Calculated properties

Ta₂Co₃Ir (space group R3̄m, No. 166) / SCAN / D(E) averaged from about 0.2 eV below to about 0.2 eV above E_F 0.924 states/eV per atom / spin polarisation of the electronic states near the Fermi level -9.73 % / largest on-site spin moment 1.542 Bohr magnetons
Zr₂Sn (space group P4/nmm, No. 129), cell parameters taken from Zr₂Ge / HSE12s / D(E) averaged from about 0.2 eV below to about 0.2 eV above E_F 0.524 states/eV per atom
NbFeBC (space group P4/nmm, No. 129) / MS2 / D(E) averaged from about 0.2 eV below to about 0.2 eV above E_F 0.263 states/eV per atom / spin polarisation of the electronic states near the Fermi level 17.41 % / largest on-site spin moment 1.754 Bohr magnetons
CaTl2Bi2 (space group P63/mmc) / DFT-LDA / D(E) averaged from about 0.2 eV below to about 0.2 eV above E_F 0.288 states/eV per atom
L12 PdCu₃, -1% strain applied along the [001] axis / LDA (VWN) / D(E) averaged from about 0.2 eV below to about 0.2 eV above E_F 0.390 states/eV per atom / average Fermi velocity 6.795 10⁵ m/s
Sr₂CoGe (space group R3m, No. 160) / DFT (r2SCAN) / D(E) averaged from about 0.2 eV below to about 0.2 eV above E_F 0.998 states/eV per atom
Zn₂Al (space group C2/c, No. 15), cell parameters taken from Ag₂Al / DFT (r2SCAN) / D(E) averaged from about 0.2 eV below to about 0.2 eV above E_F 0.344 states/eV per atom
BaZrAs₂ (space group P6₃/mmc, No. 194), -1% (101̄0) biaxial strain / DFT (PBEsol) / D(E) averaged from about 0.2 eV below to about 0.2 eV above E_F 0.204 states/eV per atom / strain energy per atom 2.007 meV atom⁻¹ / mean biaxial stress (tension positive) -1.218 GPa
Zr2IrNi (space group Amm2), on the lattice of Zr2CoNi / DFT (r2SCAN) / D(E) averaged from about 0.2 eV below to about 0.2 eV above E_F 0.683 states/eV per atom / average Fermi velocity 3.690 10⁵ m/s
PtCu2 (space group P-3m1) / LAK / D(E) averaged from about 0.2 eV below to about 0.2 eV above E_F 0.352 states/eV per atom / average Fermi velocity 8.498 10⁵ m/s
Ti₂TaNbC₃ (space group Cm, No. 8) / DFT (r2SCAN) / D(E) averaged from about 0.2 eV below to about 0.2 eV above E_F 0.334 states/eV per atom
WCo₃ (space group Pm3̄n, No. 223), ferromagnetic (111) planes stacked antiferromagnetically / hybrid DFT (HSE06) / D(E) averaged from about 0.2 eV below to about 0.2 eV above E_F 0.185 states/eV per atom / largest on-site spin moment 1.691 Bohr magnetons
Sn₂S₃Te (space group P3m1, No. 156), -1.5% strain applied along the [11̄00] axis / SCAN / D(E) averaged from about 0.2 eV below to about 0.2 eV above E_F 0.249 states/eV per atom
orthorhombic Cu₂GeSe₃ / DFT-LDA / D(E) averaged from about 0.2 eV below to about 0.2 eV above E_F 0.156 states/eV per atom
MnCo₃Pt₂Ni₂ (space group P4̄m2, No. 115), P = 4 GPa / TM / D(E) averaged from about 0.2 eV below to about 0.2 eV above E_F 0.793 states/eV per atom / spin polarisation of the electronic states near the Fermi level -24.58 % / largest on-site spin moment 3.367 Bohr magnetons
Sc4CoCu3 (space group P4/mmm) / AM05 / D(E) averaged from about 0.2 eV below to about 0.2 eV above E_F 0.800 states/eV per atom / spin polarisation of the electronic states near the Fermi level -2.77 % / largest on-site spin moment 0.236 Bohr magnetons